With r2SCAN + a Boltzmann-Landauer line model, we obtain for a polycrystalline fcc Al interconnect line with no liner (trench twice as deep as wide, 295 K, diffuse walls, grains as long as the conductor is wide) (remark: not checked against measurements; some of the line model's inputs missed their lab checks; the comparison may favor copper) a ratio of its resistance to that of a Cu line with a 2 nm liner at 10 nm trench width of 0.458, a ratio of its resistance to that of a Cu line with a 2 nm liner at 20 nm trench width of 0.810 and a ratio of its resistance to that of a Cu line with a 2 nm liner at 50 nm trench width of 1.08. Calculations on a polycrystalline CsCl-type RuAl interconnect line with no liner (trench twice as deep as wide, 295 K, diffuse walls, grains as long as the conductor is wide) with r2SCAN + a Boltzmann-Landauer line model (remark: not checked against measurements; some of the line model's inputs missed their lab checks; the comparison may favor copper; the grain boundaries' resistance may not be converged; a grain boundary is taken without spin, though a magnetic state lies lower; another form of a grain boundary would change it) yield a ratio of its resistance to that of a Cu line with a 2 nm liner at 10 nm trench width of 1.19, a ratio of its resistance to that of a Cu line with a 2 nm liner at 20 nm trench width of 2.17 and a ratio of its resistance to that of a Cu line with a 2 nm liner at 50 nm trench width of 3.08. With r2SCAN + a Boltzmann-Landauer line model, we obtain for a polycrystalline L12 Al3Sc interconnect line with no liner (trench twice as deep as wide, 295 K, diffuse walls, grains as long as the conductor is wide) (remark: not checked against measurements; some of the line model's inputs missed their lab checks; the comparison may favor copper; the grain boundaries' resistance may depend on the cell) a ratio of its resistance to that of a Cu line with a 2 nm liner at 10 nm trench width of 1.58, a ratio of its resistance to that of a Cu line with a 2 nm liner at 20 nm trench width of 2.71 and a ratio of its resistance to that of a Cu line with a 2 nm liner at 50 nm trench width of 3.44. Calculations on a polycrystalline C11b MoSi2 interconnect line with a 1 nm nonconducting liner (trench twice as deep as wide, 295 K, diffuse walls, grains as long as the conductor is wide) with r2SCAN + a Boltzmann-Landauer line model (remark: not checked against measurements; some of the line model's inputs missed their lab checks; the comparison may favor copper; the grain boundaries' resistance may depend on the cell; the grain boundaries' resistance may not be converged) yield a ratio of its resistance to that of a Cu line with a 2 nm liner at 10 nm trench width of 27.4, a ratio of its resistance to that of a Cu line with a 2 nm liner at 20 nm trench width of 32.2 and a ratio of its resistance to that of a Cu line with a 2 nm liner at 50 nm trench width of 27.6.